DFT results

We ran r²SCAN on Nd2O2S (space group P-3m1) and found that its modulus of rigidity (G) is 60.1 GPa, its Young's modulus is 154 GPa, its transverse contraction ratio is 0.28, its mass per unit volume is 6.27 g/cm^3, its bulk modulus (K) is 115 GPa and its elastic anisotropy index Aᵁ is 0.09. Experimentally, it has a density of 6.22 g/cm³.

We ran r²SCAN on PtGeTe (space group Pca21) and found that its modulus of rigidity (G) is 72.0 GPa, its Young's modulus is 180 GPa, its transverse contraction ratio is 0.25, its mass per unit volume is 10.5 g/cm^3, its bulk modulus (K) is 119 GPa and its elastic anisotropy index Aᵁ is 0.25.

When SnAg3Sr2 (space group Cm) is calculated with r²SCAN, the modulus of rigidity (G) is 19.4 GPa, the Young's modulus is 50.8 GPa, the transverse contraction ratio is 0.31, the mass per unit volume is 6.43 g/cm^3, the bulk modulus (K) is 43.8 GPa and the elastic anisotropy index Aᵁ is 0.54.

We ran r²SCAN on Al2TaTi3C2 (space group P3m1) and found that its modulus of rigidity (G) is 130 GPa, its Young's modulus is 307 GPa, its transverse contraction ratio is 0.18, its mass per unit volume is 6.00 g/cm^3, its bulk modulus (K) is 162 GPa and its elastic anisotropy index Aᵁ is 0.02.

When Ga3AgBa2 (space group Fmmm) is calculated with r²SCAN, the modulus of rigidity (G) is 19.7 GPa, the Young's modulus is 50.6 GPa, the transverse contraction ratio is 0.29, the mass per unit volume is 5.60 g/cm^3, the bulk modulus (K) is 39.2 GPa and the elastic anisotropy index Aᵁ is 0.04.

When ScHfNi4Ga2 (space group P-6m2) is calculated with r²SCAN, the modulus of rigidity (G) is 62.4 GPa, the Young's modulus is 164 GPa, the transverse contraction ratio is 0.32, the mass per unit volume is 8.74 g/cm^3, the bulk modulus (K) is 150 GPa and the elastic anisotropy index Aᵁ is 0.08.

When Zn8PdSc3 (space group R3m) is calculated with r²SCAN, the modulus of rigidity (G) is 57.7 GPa, the Young's modulus is 145 GPa, the transverse contraction ratio is 0.26, the mass per unit volume is 6.72 g/cm^3, the bulk modulus (K) is 99.4 GPa and the elastic anisotropy index Aᵁ is 0.03.

We ran r²SCAN on Mn5As (space group Cmmm) and found that its modulus of rigidity (G) is 50.7 GPa, its Young's modulus is 124 GPa, its transverse contraction ratio is 0.23, its mass per unit volume is 6.73 g/cm^3, its bulk modulus (K) is 75.1 GPa and its elastic anisotropy index Aᵁ is 0.51.

We ran r²SCAN on AuPd4Ba7 (space group Cm) and found that its modulus of rigidity (G) is 9.7 GPa, its Young's modulus is 25.6 GPa, its transverse contraction ratio is 0.33, its mass per unit volume is 5.83 g/cm^3, its bulk modulus (K) is 24.3 GPa and its elastic anisotropy index Aᵁ is 1.0.

When Co2Si3 (space group P-3m1) is calculated with r²SCAN, the modulus of rigidity (G) is 107 GPa, the Young's modulus is 273 GPa, the transverse contraction ratio is 0.28, the mass per unit volume is 5.81 g/cm^3, the bulk modulus (K) is 209 GPa and the elastic anisotropy index Aᵁ is 0.10.

When SrCaGa4O8 (space group Imm2) is calculated with r²SCAN, the modulus of rigidity (G) is 42.4 GPa, the Young's modulus is 110 GPa, the transverse contraction ratio is 0.30, the mass per unit volume is 4.70 g/cm^3, the bulk modulus (K) is 91.8 GPa and the elastic anisotropy index Aᵁ is 0.14.

When KAgHfS3 (space group P21/m) is calculated with r²SCAN, the modulus of rigidity (G) is 18.0 GPa, the Young's modulus is 46.4 GPa, the transverse contraction ratio is 0.29, the mass per unit volume is 4.97 g/cm^3, the bulk modulus (K) is 32.0 GPa and the elastic anisotropy index Aᵁ is 4.3.

When GaZn3Sc4 (space group R-3m) is calculated with r²SCAN, the modulus of rigidity (G) is 51.6 GPa, the Young's modulus is 128 GPa, the transverse contraction ratio is 0.24, the mass per unit volume is 5.00 g/cm^3, the bulk modulus (K) is 83.6 GPa and the elastic anisotropy index Aᵁ is 1.4.

We ran r²SCAN on GaCo4 (space group P-1) and found that its modulus of rigidity (G) is 66.4 GPa, its Young's modulus is 178 GPa, its transverse contraction ratio is 0.34, its mass per unit volume is 8.90 g/cm^3, its bulk modulus (K) is 183 GPa and its elastic anisotropy index Aᵁ is 5.1.

We ran r²SCAN on Ca2TaNbN4 (space group P2/m) and found that its modulus of rigidity (G) is 153 GPa, its Young's modulus is 368 GPa, its transverse contraction ratio is 0.21, its mass per unit volume is 7.06 g/cm^3, its bulk modulus (K) is 209 GPa and its elastic anisotropy index Aᵁ is 0.09.

When Ag3Rb4F10 (space group I4/mmm) is calculated with r²SCAN, the modulus of rigidity (G) is 17.0 GPa, the Young's modulus is 46.1 GPa, the transverse contraction ratio is 0.35, the mass per unit volume is 4.80 g/cm^3, the bulk modulus (K) is 52.3 GPa and the elastic anisotropy index Aᵁ is 0.36.

We ran r²SCAN on NiCoY2 (space group P2_1/m) and found that its modulus of rigidity (G) is 26.1 GPa, its Young's modulus is 69.7 GPa, its transverse contraction ratio is 0.34, its mass per unit volume is 6.01 g/cm^3, its bulk modulus (K) is 70.2 GPa and its elastic anisotropy index Aᵁ is 0.65.

When Sn2InSr (space group P4/mmm) is calculated with r²SCAN, the modulus of rigidity (G) is 20.1 GPa, the Young's modulus is 51.7 GPa, the transverse contraction ratio is 0.29, the mass per unit volume is 6.18 g/cm^3, the bulk modulus (K) is 39.7 GPa and the elastic anisotropy index Aᵁ is 0.49.

We ran r²SCAN on Y4RhPt3 (space group Pmm2) and found that its modulus of rigidity (G) is 29.8 GPa, its Young's modulus is 81.9 GPa, its transverse contraction ratio is 0.37, its mass per unit volume is 9.91 g/cm^3, its bulk modulus (K) is 105 GPa and its elastic anisotropy index Aᵁ is 1.9.

When W3O8 (space group Cmmm) is calculated with r²SCAN+U, the modulus of rigidity (G) is 150 GPa, the Young's modulus is 384 GPa, the transverse contraction ratio is 0.28, the mass per unit volume is 8.92 g/cm^3, the bulk modulus (K) is 287 GPa and the elastic anisotropy index Aᵁ is 2.1.

When AlGa3Cu4Y2 (space group P-4m2) is calculated with r²SCAN, the modulus of rigidity (G) is 42.4 GPa, the Young's modulus is 112 GPa, the transverse contraction ratio is 0.32, the mass per unit volume is 6.59 g/cm^3, the bulk modulus (K) is 105 GPa and the elastic anisotropy index Aᵁ is 0.64.

We ran r²SCAN on Sc3MgCo (space group P21/m) and found that its modulus of rigidity (G) is 23.4 GPa, its Young's modulus is 61.4 GPa, its transverse contraction ratio is 0.31, its mass per unit volume is 3.36 g/cm^3, its bulk modulus (K) is 53.7 GPa and its elastic anisotropy index Aᵁ is 2.0.

When SrSiP2O8 (space group C2/m) is calculated with r²SCAN, the modulus of rigidity (G) is 69.0 GPa, the Young's modulus is 167 GPa, the transverse contraction ratio is 0.21, the mass per unit volume is 3.62 g/cm^3, the bulk modulus (K) is 83.0 GPa and the elastic anisotropy index Aᵁ is 0.84.

When Zr2AgNaF11 (space group P-1) is calculated with r²SCAN, the modulus of rigidity (G) is 17.7 GPa, the Young's modulus is 44.6 GPa, the transverse contraction ratio is 0.26, the mass per unit volume is 3.87 g/cm^3, the bulk modulus (K) is 25.2 GPa and the elastic anisotropy index Aᵁ is 9.3.